Simulation summary

Formula & Symmetry & Method & Remark & Formation energy [eV/atom] \\
\hline
C$_3$Ti$_2$V$_2$ & C2/m & DFT (PBEsol) & - & -0.77 \\
CoMnSiV & F-43m & PET-OMat-S (machine-learned potential) & - & -0.49 \\
Al$_9$Ir$_3$MoPt$_3$W$_8$ & P1 & HSE06 hybrid DFT & doubtful: the cell isn't fully relaxed & -0.16 \\
Ag$_3$AsSe$_4$ & Pmn2$_1$ & revTPSS & doubtful: it includes the strain energy of another functional's geometry & 0.02 \\